Simulation summary

intergranular diffusion of As along the Σ5 (310)[001] symmetrical tilt boundary in fcc Rh by PBEsol (remark: the same calculation in r2SCAN missed its lab check; may depend on the cell's width) → Q ∥ [001] (incl. any defect formation) 1.80 eV, Q ∥ [1-30] (incl. any defect formation) 2.10 eV, activation energy difference relative to bulk diffusion, along the easiest direction -1.32 eV, lowest grain-boundary diffusion activation energy relative to bulk, including the segregation energy -2.38 eV
intergranular diffusion of Pd along the Σ5 (310)[001] symmetrical tilt boundary in fcc Cu by PBEsol (remark: the same calculation in r2SCAN missed its lab check) → Q ∥ [001] (incl. any defect formation) 1.45 eV, Q ∥ [1-30] (incl. any defect formation) 1.57 eV, activation energy difference relative to bulk diffusion, along the easiest direction -0.76 eV, lowest grain-boundary diffusion activation energy relative to bulk, including the segregation energy -1.22 eV